An H atom (of a hydroxyl; nearest O at 1.002 and 1.59 Å; its O has Ga at 1.88 Å (which has 4 O), In at 2.14 Å (5 O)) at interstitial H (charge -1; as a hydroxyl; nearest metals Ga at 2.4 Å, Zn at 2.7 Å, In at 2.7 Å, In at 2.9 Å and Ga at 2.9 Å) in low-density a-InGaZnO4 (ρ = 4.75 g/cm³) was studied in r²SCAN (remark: such values missed their lab check, which had only other elements; a learned potential made the glass; it may ionize in a larger cell; metals trap two of the electrons, and in HSE06 such forms are almost never as stable as charge +1), where its ²H QCC (C_Q) equals 0.184 MHz and its quadrupole asymmetry parameter η equals 0.13.
Within LAK on r²SCAN geometries, an H atom (of a hydroxyl; nearest O at 0.971 and 1.96 Å; its O has In at 2.08 Å (which has 6 O), In at 2.20 Å (5 O)) at interstitial H (charge +1; as a hydroxyl; nearest metals Ga at 2.4 Å, Zn at 2.5 Å, In at 2.5 Å, Zn at 2.7 Å and In at 2.7 Å) in amorphous In-Ga-Zn oxide (In:Ga:Zn = 4:2:3) (remark: such values missed their lab check, which had only other elements; a learned potential made the glass) is found to have a ²H QCC (C_Q) of 0.270 MHz and a quadrupole asymmetry parameter η of 0.07.
Within r²SCAN, an H atom (neighbours Zn at 1.71 Å (which has 3 O), In at 1.99 Å (5 O), In at 2.45 Å (4 O); nearest O at 2.61 and 2.65 Å) at an O vacancy holding one H (charge +1; as H on metal; the missing O was bonded to 2 In and 2 Zn; nearest metals Zn at 1.8 Å, In at 2.1 Å, In at 2.3 Å, Zn at 2.5 Å and In at 3.1 Å) in amorphous phase of In-Ga-Zn-O with 1:1:2 cation stoichiometry (remark: such values missed their lab check, which had only other elements; a learned potential made the glass) is found to have a ²H QCC (C_Q) of 0.042 MHz and a quadrupole asymmetry parameter η of 0.38.
Within r²SCAN, an H atom (of a hydroxyl; nearest O at 0.969 and 2.46 Å; its O has Zn at 1.99 Å (which has 4 O), In at 2.23 Å (6 O), In at 2.35 Å (7 O)) at interstitial H (charge -1; as a hydroxyl; nearest metals Zn at 2.3 Å, In at 2.6 Å, In at 2.7 Å, In at 3.0 Å and In at 3.0 Å) in amorphous phase of In-Ga-Zn-O with 2:1:1 cation stoichiometry (remark: such values missed their lab check, which had only other elements; a learned potential made the glass; it may ionize in a larger cell; metals trap two of the electrons, and in HSE06 such forms are almost never as stable as charge +1) is found to have a ²H QCC (C_Q) of 0.292 MHz and a quadrupole asymmetry parameter η of 0.04.
An H atom (neighbours Zn at 1.77 Å (which has 4 O), In at 1.88 Å (5 O); nearest O at 2.40 and 2.66 Å) at interstitial H (charge -1; as H on metal; nearest metals Zn at 1.8 Å, In at 1.9 Å, Zn at 2.5 Å, In at 2.7 Å and Ga at 3.3 Å) in amorphous phase of In-Ga-Zn-O with 3:1:2 cation stoichiometry was studied in r²SCAN (remark: such values missed their lab check, which had only other elements; a learned potential made the glass; usually not the lowest form at this charge; includes a lasting rearrangement of the glass), where its ²H QCC (C_Q) equals 0.057 MHz and its quadrupole asymmetry parameter η equals 0.27.
An H atom (neighbours Ga at 1.64 Å (which has 3 O), Zn at 1.78 Å (3 O); nearest O at 2.77 and 2.78 Å) at an O vacancy holding two H (charge 0; as two H on metals; the missing O was bonded to 2 Ga and 1 Zn; nearest metals Ga at 1.8 Å, Zn at 2.0 Å, Zn at 2.5 Å, Zn at 2.6 Å and Zn at 3.5 Å) in non-crystalline Ga-Zn oxide of metal composition Ga:Zn = 1:2 was studied in r²SCAN (remark: such values missed their lab check, which had only other elements; a learned potential made the glass; includes a lasting rearrangement of the glass), where its ²H QCC (C_Q) equals 0.054 MHz and its quadrupole asymmetry parameter η equals 0.63.
Within HSE06 on r²SCAN geometries, an H atom (neighbours Ga at 1.56 Å (which has 3 O); nearest O at 2.79 and 2.86 Å) at an O vacancy holding one H (charge +1; as H on metal; the missing O was bonded to 1 In, 1 Ga and 1 Zn; nearest metals Ga at 2.0 Å, Zn at 2.3 Å, In at 2.7 Å, Zn at 3.3 Å and Zn at 3.5 Å) in amorphous phase of In-Ga-Zn-O with 1:3:6 cation stoichiometry (remark: such values missed their lab check, which had only other elements; a learned potential made the glass; includes a lasting rearrangement of the glass) is found to have a ²H QCC (C_Q) of 0.076 MHz and a quadrupole asymmetry parameter η of 0.02.
Within r²SCAN, an H atom (neighbours Zn at 1.63 Å (which has 3 O), In at 2.09 Å (5 O); nearest O at 2.49 and 2.63 Å) at interstitial H (charge -1; as H on metal; nearest metals Zn at 1.6 Å, In at 2.1 Å, In at 3.1 Å, In at 3.6 Å and Zn at 3.6 Å) in non-crystalline In-Zn oxide of metal composition In:Zn = 2:1 (remark: such values missed their lab check, which had only other elements; a learned potential made the glass; usually not the lowest form at this charge) is found to have a ²H QCC (C_Q) of 0.054 MHz and a quadrupole asymmetry parameter η of 0.40.
An H atom (neighbours Zn at 1.63 Å (which has 3 O), Zn at 1.65 Å (3 O), In at 2.40 Å (3 O); nearest O at 2.45 and 2.72 Å) at an O vacancy holding one H (charge -1; as H on metal; the missing O was bonded to 2 In and 2 Zn; nearest metals Zn at 2.0 Å, Zn at 2.1 Å, In at 2.1 Å, In at 2.3 Å and In at 3.7 Å) in amorphous phase of In-Ga-Zn-O with 5:1:6 cation stoichiometry was studied in HSE06 on r²SCAN geometries (remark: such values missed their lab check, which had only other elements; a learned potential made the glass; metals trap two of the electrons, and in HSE06 such forms are almost never as stable as charge +1; includes a lasting rearrangement of the glass), where its ²H QCC (C_Q) equals -0.055 MHz and its quadrupole asymmetry parameter η equals 0.76.
Within LAK on r²SCAN geometries, an H atom (neighbours Ga at 1.61 Å (which has 3 O), Ga at 1.97 Å (5 O); nearest O at 2.42 and 2.55 Å) at interstitial H (charge -1; as H on metal; nearest metals Ga at 1.6 Å, Ga at 2.0 Å, Ga at 2.8 Å, In at 3.2 Å and In at 3.2 Å) in non-crystalline In-Ga oxide of metal composition In:Ga = 1:1 (remark: such values missed their lab check, which had only other elements; a learned potential made the glass; usually not the lowest form at this charge) is found to have a ²H QCC (C_Q) of 0.071 MHz and a quadrupole asymmetry parameter η of 0.21.
An H atom (neighbours Ga at 1.59 Å (which has 3 O), In at 2.15 Å (5 O); nearest O at 2.57 and 2.73 Å) at an O vacancy holding one H (charge -1; as H on metal; the missing O was bonded to 2 In and 1 Ga; nearest metals Ga at 1.9 Å, In at 2.2 Å, In at 2.5 Å, In at 3.5 Å and In at 3.7 Å) in amorphous phase of In-Ga-Zn-O with 3:1:1 cation stoichiometry was studied in HSE06 on r²SCAN geometries (remark: such values missed their lab check, which had only other elements; a learned potential made the glass; it may ionize in a larger cell; metals trap two of the electrons, and in HSE06 such forms are almost never as stable as charge +1), where its ²H QCC (C_Q) equals 0.083 MHz and its quadrupole asymmetry parameter η equals 0.08.
An H atom (neighbours In at 1.79 Å (which has 3 O), In at 2.06 Å (5 O); nearest O at 2.51 and 2.77 Å) at an O vacancy holding one H (charge +1; as H on metal; the missing O was bonded to 3 In; nearest metals In at 1.8 Å, In at 2.2 Å, In at 2.3 Å, In at 3.2 Å and In at 3.6 Å) in amorphous phase of In-Ga-Zn-O with 10:1:1 cation stoichiometry was studied in r²SCAN (remark: such values missed their lab check, which had only other elements; a learned potential made the glass), where its ²H QCC (C_Q) equals 0.064 MHz and its quadrupole asymmetry parameter η equals 0.32.